First-principles data

According to r2SCAN+rVV10 with HSE06 band edges, H vacancy in C8H7KO2S (P21/c) (site 4e at 0.34 0.21 0.29, in equilibrium with the phases into which the crystal would decompose) has an E$_f$(q = +1, E$_F$ = E$_{VBM}$) of -0.15 eV, an E$_f$(q = 0, E$_F$ = E$_{VBM}$) of 1.76 eV and an E$_f$(q = -1, E$_F$ = E$_{VBM}$) of 5.53 eV.